Q: What does PBEsol, harmonic give for Hg3 Ir1 Tm4 (space group P4/mmm) (element: Ir)?
A: The PBEsol rms displacement of Ir along one axis at 298 K is 0.134 Å.